Calculated properties

AlGaNP (P3m1), (11-20) slab, 7.0-Å-thick slab by DFT-PBEsol → surface energy 0.56 J/m2